r2SCAN+rVV10//rev-vdW-DF2 gives the surface reaction MoHO2I* + H* ⟶ MoO2I* + H2* on the Mo(110) slab (remark: the same calculation in rev-vdW-DF2 missed its lab check; only an estimate, as no saddle converged) an activation energy Ea (reference: reactants adsorbed separately) of 1.40 eV. RPBE//rev-vdW-DF2 predicts that the reaction dmpd* + O* → CH3C(CH)CHC(CH2)CH3* + OH* on Ru(10-15) (dmpd: 2,4-dimethylpentadienyl) has an activation energy Ea (reference: reactants adsorbed separately) of 1.86 eV. rev-vdW-DF2 gives the formation of TaCl* and HCl* from TaCl2* and H* on the nitrogen-terminated (10-11) facet of ε-TaN (remark: this method missed its lab check; freeing the products takes more than this barrier; probably too high; only an estimate, as no saddle converged; a reactant or product has no intact minimum) an activation energy Ea (reference: reactants adsorbed separately) of 2.96 eV. r2SCAN+rVV10//rev-vdW-DF2 predicts that the reaction Ni(CH2CHCH2)(Cp)* + H* → Ni(CH2CHCH2)* + CpH* on Ni-terminated δ-Ni2Si(100) (axes b < a < c) (remark: the same calculation in rev-vdW-DF2 missed its lab check) has an activation energy Ea (reference: reactants adsorbed separately) of 0.61 eV. rev-vdW-DF2 gives the RhSi(011) surface process Rh(CH2CHCH2)2* + H* → Rh(CH2CHCH2)* + CH3CHCH2* (terminating layer Si, MnP-type crystal, axis order b < a < c) (remark: this method missed its lab check; the saddle is only one stage's, and another may be higher; DFT didn't follow the whole path) an activation energy Ea (reference: reactants adsorbed separately) of 0.87 eV. rev-vdW-DF2 gives the reaction cyclo[CH(O)CHCH2CHCHCH]* + O* → cyclo[CCH(O)CHCH2CHCH]* + OH* on Ir(211) (remark: this method missed its lab check) an activation energy Ea (reference: reactants adsorbed separately) of 1.61 eV. rev-vdW-DF2 predicts that the surface reaction N2H4* + O* ⟶ NH2NH* + OH* on the W(110) slab (remark: this method missed its lab check; the barrier may be too low, as DFT didn't follow the whole path) has an activation energy Ea (reference: reactants adsorbed separately) of 0.60 eV. optB88-vdW//rev-vdW-DF2 gives the reaction Cu(Me-amd)* + O* → Cu(CH3NC(CH3)NCH2)* + OH* on Cu(111) (Me-amd: N,N'-dimethylacetamidinate) (remark: the same calculation in rev-vdW-DF2 missed its lab check) an activation energy Ea (reference: reactants adsorbed separately) of 0.82 eV. RPBE//rev-vdW-DF2 gives the reaction Rh(EtCp)(CO)2* + O* → Rh(CO)2* + cyclo[C(CH2CH3)(O)CHCHCHCH]* on Rh(111) (remark: the saddle is only one stage's, and another may be higher; DFT didn't follow the whole path) an activation energy Ea (reference: reactants adsorbed separately) of 2.42 eV. rev-vdW-DF2 predicts that the surface reaction NH3* + Cl* → NH2* + HCl* on the Al-terminated RuAl(100) surface (remark: this method missed its lab check; a lower minimum lies just before the saddle) has an activation energy Ea (reference: reactants adsorbed separately) of 1.65 eV. optB88-vdW//rev-vdW-DF2 predicts that the reaction Ir(acac)(CO)2* + H* → Ir(CO)2* + Hacac* on Al/Ir-terminated IrAl(110) (Hacac: acetylacetone (enol), acac: acetylacetonate) (remark: the same calculation in rev-vdW-DF2 missed its lab check; the saddle is only one stage's, and another may be higher; DFT didn't follow the whole path) has an activation energy Ea (reference: reactants adsorbed separately) of 1.46 eV. rev-vdW-DF2 predicts that TiBr4* + AlCl3* -> AlBrCl3* + TiBr3* on γ-TiAl(110) with Al termination (remark: this method missed its lab check; close to its periodic image, so may depend on the cell's size; further bonds break past the saddle) has an activation energy Ea (reference: reactants adsorbed separately) of 0.86 eV.